pristine surface of amorphous InGaZnO4, surface Ga atom (bonded to 3 O, and to C of the adsorbate; 1.0 Å below the adsorbate-free surface's top heavy atom) beside reacted AlEt3 (split into C4H10Al (on O) and C2H5 (on Ga)), coverage 0.86 × 10¹⁴ cm⁻²
functional: r²SCAN+rVV10
remark: one small patch, and a learned potential made the glass; other products may be lower
min. Ga-O bond distance: 1.85 Å
distance from Ga to its farthest bonded O neighbor: 1.94 Å
length of the Ga-C bond to the adsorbed species: 1.95 Å